Computed values

[r²SCAN+SOC] Ir4Zn5 (1 1 0) surface [I4/mmm], 22.5 Å thick layer (remark: doubtful: it includes the strain energy of another functional's geometry): surface energy γ = 2.38 J m⁻²
[hybrid DFT (HSE06)] MgPb4Se5 [C2/m], Ga substituting for Pb (site 1 of 2), 1-in-12 replacement (remark: doubtful: a missing or small moment may come from starting with too little spin, or none): calculated largest energy gap near the Fermi level = 0.313 eV, calculated gap between the highest occupied and lowest unoccupied levels = 0.000 eV, total magnetic moment per cell = 0.000 Bohr magnetons, largest atomic spin magnetic moment = 0.000 Bohr magnetons
[optPBE-vdW] AlIr4 (1 0 0) surface [I4/m], 9.0 Å thick layer: density of states within about 0.2 eV of the Fermi energy = 0.987 states/eV per atom
[hybrid DFT (HSE06)] ordered In0.2Al0.2Ga0.6Sb [Cm]: strong-absorption onset (α = 10 μm⁻¹) = 1.921 eV, R(589 nm) = 43.15 %, n(589 nm) = 4.638, n(193 nm) = 0.931, optical extinction coefficient at a wavelength of 193 nm = 2.462
[hybrid DFT (HSE06)] Y2CoNiB2N2 [P-4m2], neutral B-on-N antisite, 32-atom cell, from the pure elements (remark: doubtful: it includes the strain energy of another functional's geometry): defect formation energy = 3.38 eV
[DFT (r2SCAN)] Cu2SnS3 [Fdd2], (010) surface, 17.1 Å film: electron affinity = 4.85 eV
[vdW-DF-cx] BrH3S [R3m], neutral S vacancy, supercell size: 35 atoms, reference: pure elements (remark: doubtful: the cell isn't fully relaxed): defect formation energy = 1.61 eV
[DFT (PBEsol)] Mg3YSc3 [P63/m], (0001) surface, 7.8 Å film: surface energy γ = 1.09 J m⁻²